At the r2SCAN level, Ba2MnAlAsO3 (P4/nmm) shows a formation energy of -2.40 eV/atom.

At the r²SCAN+U level, K<sub>2</sub>MnV<sub>2</sub>O<sub>7</sub> (C2/m) (remark: the magnetic order is undecided) shows a magnetic moment of 0.42 μB/atom.

At the r²SCAN+U level, Mg<sub>3</sub>Ni<sub>2</sub>F<sub>12</sub> (Cmmm) shows a magnetic moment of 0.00 μB/atom.

At the PBE level, rammelsbergite (nickel diarsenide) (Pnnm) shows a formation energy of -0.26 eV/atom.

According to PBE+U, FeAuF<sub>4</sub> (C2/m) has a volume of 18.2 Å³/atom.

At the r2SCAN level, CeFe8Ni4 intermetallic (I4/mmm, No. 139) shows a magnetic moment of 1.78 μB/atom.

At the r²SCAN+rVV10 level, Y(BH<sub>4</sub>)Br<sub>2</sub> (C2/m) shows a formation energy of -0.91 eV/atom.

At the r²SCANh level, K3Li(NO3)4 (R3) shows a calculated band gap of 4.86 eV.

According to r2SCAN, YbMgGe (P-62m) has a density of 6.76 g/cm³, a cohesive energy of 3.21 eV/atom and a states at Fermi level of 0.10 per eV per atom.

According to Boltzmann equation in PET-MAD, on a structure that the potential relaxed and DFT didn't, tungsten(VI) oxide (Pnma) (temperature: 300) has a mean lattice thermal conductivity at 300 K by the Boltzmann equation in a learned potential of 8.36 W/(m K), a lattice thermal conductivity in its best direction at 300 K by the Boltzmann equation in a learned potential of 14.70 W/(m K), a lattice thermal conductivity in its worst direction at 300 K by the Boltzmann equation in a learned potential of 1.51 W/(m K), a ratio of the best direction's lattice thermal conductivity to the worst's at 300 K by the Boltzmann equation in a learned potential of 9.71, a mean lattice thermal conductivity with one isotope of each element at 300 K by the Boltzmann equation in a learned potential of 8.38 W/(m K) and a mean width of the phonons, as a share of their frequency, at 300 K by the Boltzmann equation in a learned potential of 2.8 %.

At the HSE06 level, rocksalt-derived Mg<sub>2</sub>NbN<sub>3</sub> (C2/m) shows a volume of 10.3 Å³/atom.

According to r²SCAN+rVV10, ZrNiCuAl (F-43m) has a formation energy of -0.51 eV/atom.

According to r2SCAN, NaAlTiO<sub>4</sub> (P2<sub>1</sub>/m) (no spin) has a formation energy of -3.00 eV/atom.

At the r²SCAN+U level, Cr<sub>2</sub>SiO<sub>6</sub> (P4<sub>2</sub>/mnm) shows a density of 4.73 g/cm³ and a states at Fermi level of 0.158 per eV per atom.

According to r2SCAN, PaRh6SbAs3 (P-6m2, No. 187) has a density of 10.96 g/cm³, an energy above competing phases of 56 meV/atom, a cohesive energy of 5.18 eV/atom and a states at Fermi level of 0.56 per eV per atom.

At the r2SCAN level, BaSrIrH<sub>5</sub> (P4/nmm) shows a volume of 15.2 Å³/atom.

At the r2SCAN level, AgMgVF6 (Imma) shows a largest atomic moment of 1.52 μB, a magnetisation of 0.00 T and a lead of parallel spins over the best other order of -2 meV per magnetic atom.

At the r2SCAN level, Li2FeN (P6/mmm) shows a volume of 11.0 Å³/atom.

According to HSE06, Pr<sub>2</sub>SiO<sub>4</sub>(CN<sub>2</sub>) (P-1) (remark: 4f levels left out) has a calculated least direct gap of 5.14 eV.

At the r2SCAN level, KCuAs (P63/mmc) shows a formation energy of -0.31 eV/atom.

According to r²SCAN+rVV10, Tl<sub>3</sub>VSe<sub>4</sub> (I-43m) has an energy to give off solid Se of 0.59 eV per Se atom and a mass that the first step gives off as Se of 9.4 %.

According to r2SCAN, KPt4As2 (Amm2) has a magnetic moment of 0.00 μB/atom.

At the the RPA on formation and cohesion (on PBEsol's orbitals) level, orthorhombic-I zirconium dioxide (remark: from hcp Zr) shows a formation energy by the RPA of -3.63 eV per atom. Experimentally, ZrO2 (phase not stated) has a formation enthalpy of -3.7 eV/atom (293 K).

At the PBE level, RbCu2VS4 (Ama2) shows a formation energy of -0.85 eV/atom.